1. monoclinic HgTl2SnI4 (C2/m), neutral I self-interstitial (I_{i}), 24-atom simulation cell: DFT-r2SCAN theoretical maximum gap around the Fermi energy 0.897 eV, theoretical occupied-unoccupied gap 0.000 eV
2. Fe2Al (I41/amd), (001) surface, 5.6 Å film: DFT-HSE06 (remark: doubtful: it includes the strain energy of another functional's geometry) surface energy σ 1.8 J m-2
3. Sn4GeS4Se (Cm): WC theoretical occupied-unoccupied gap 0.041 eV
4. VS2H (R3m): r2SCAN+rVV10 onset of the high-absorption region (α ≥ 10/μm) 2.205 eV, power reflection coefficient at 589 nm 45.25 %, refractive index at 589 nm 5.107, absorption index k at 589 nm 0.118, refractive index at 193 nm 1.056, absorption index k at 193 nm 2.270
5. monoclinic ordered Hg0.5Zn0.5S (Cm), (010) surface plane, 5.9 Å thick: DFT-PBEsol EA 4.3 eV
6. orthorhombic Sc7Te (Cmcm), substitutional Br on the Te site (BrTe), 1/4 substitution: DFT-PBEsol (remark: doubtful: it relaxed to a cell whose proportions differ from the given one's by over 8%) near-Fermi-level density of states (DOS, window half-width ≈ 0.4 eV) 1.297 states/eV per atom
7. TlNbOF4 (C2), Zr substituting for Nb, 1 in 4: PET-OMat-S (machine-learned potential) substitutional energy -0.6 eV
8. AgInHfS4 (Imma), neutral Ag-on-Hf antisite, 56-atom cell, from the pure elements: r2SCAN+rVV10 E_form 6.7 eV
9. rutile titanium(IV) oxide, substitutional Sr on the Ti site (SrTi), 1/16 substitution: HISS (remark: doubtful) theoretical maximum gap around the Fermi energy 2.232 eV, total spin moment m_s of the cell 2 μ_B; vs lab value: undoped TiO2 (rutile, P42/mnm): band gap = 3.0 eV (direct)
10. orthorhombic YCuO3 (Pbcm), (010) surface plane, 12.1 Å thick: DFT-HSE06 average distance from each atom to its closest neighbor 1.901 Å, film thickness measured between the outermost atomic centers 10.31 Å, shortest nearest-neighbor distance 1.786 Å
11. tetragonal BaMg2Si2 (I4/mmm): DFT-PBEsol near-Fermi-level density of states (DOS, window half-width ≈ 0.4 eV) 0.331 states/eV per atom
12. CdZn5SeTe5 (P3m1), P substituting for Se, 1 in 4: DFT-r2SCAN a-axis lattice constant 4.306 Å, cell length c 21.28 Å, average distance from the impurity site to the 4 nearest atoms 2.444 Å, volume change per atom -0.569 %